Computed values

Formula, Space group, Case, Functional, Remark, Result
Au5Ni4, "C2/m, No. 12", -, PBEsol, -, average distance from the Au site to its 12 nearest neighbors 2.722 angstrom
CrPd3, I4/mmm, "-2.4% biaxial strain in the (001) plane, other dimensions held", PBEsol, -, net spin moment 0.61 μ_B/atom
GdNSc2Zn, "P4/mmm, No. 123", -, HSE06, -, E_form -0.91 eV/atom
GaMn4Tl, "Cmmm, No. 65", -, optB88-vdW, -, N(E) within ~0.2 eV of E_F 1.059 states/eV per atom
InS2Sb3Te4, "Pm, No. 6", -, SevenNet-0+D3(BJ) (machine-learned potential), -, E_form -0.24 eV/atom
PdTiNi2Ge2, P-6m2, -, MS-B86bl, -, atomic volume 13.7 Å3/atom
Co2GaNb2P, "I-42d, No. 122", -, PBEsol+DMFT, -, theoretical band gap 0.54 eV
Ag2AlS4Tl, "I-4, No. 82", -, HSE06, -, theoretical lowest direct bandgap 1.570 eV
Al5As4Bi3Ga2, "R3m, No. 160", -, r²SCAN+SOC, -, E_form -0.25 eV/atom
CdFeSn5, "Ama2, No. 40", -, optPBE-vdW, -, E_form 0.12 eV/atom
AlAs2In2N, "P-3m1, No. 164", -, PBEsol, -, E_form 0.07 eV/atom
AgScSrTe3, "C2/m, No. 12", -, PBEsol, -, G_VRH 21.88 GPa; E_VRH 56.65 GPa; relative energy vs. the P21/m polymorph 57.09 meV per atom; isotropic Poisson ratio (VRH) 0.295; polycrystalline P-wave velocity 3.541 km s⁻¹
CaMn2O8, P-3m1, -, PET-OMat-S+D3(BJ) (machine-learned potential), without LO-TO splitting, highest-frequency Γ mode without LO–TO splitting 1005 1/cm
Cd4MgS3Se2, "R3m, No. 160", -, r2SCAN, -, elastic modulus C13 39.44 GPa; elastic modulus C33 91.61 GPa; elastic modulus C44 14.34 GPa; isotropic Poisson ratio (VRH) 0.364; polycrystalline P-wave velocity 4.121 km s⁻¹; aggregate shear-wave velocity V_S 1.907 km s⁻¹
CaGa4O7, "C2/c, No. 15", +1% uniaxial strain along [010], DD-r²SCANH, -, theoretical lowest direct bandgap 5.880 eV
Al2MgSiZn, "I4mm, No. 107", +1% uniaxial strain along [110], r2SCAN, -, atomic volume 17.6 Å3/atom